First-principles data

Q: What does r²SCAN+rVV10 give for H₂S on α-cristobalite SiO₂ (101) with 4.9 NH₂ per square nanometre (not dissociated, surface concentration 0.61E14 cm-2) (remark: not checked against measurements; the surface is metastable, as it has a lower form)?
A: The electronic adsorption energy ΔE_ads, exothermic negative is -0.46 eV.

Q: What does PBE0-D3(BJ)//ωB97X-D3(BJ) give for gaseous MoH(CO)5 (name: pentacarbonylhydridomolybdenum) (remark: not checked against measurements)?
A: The vertical IP is 8.37 eV, the adiabatic IE is 7.32 eV, the EA (vertical) is 2.67 eV, the adiabatic electron affinity Eea is 3.17 eV and the VDE of the anion is 3.59 eV.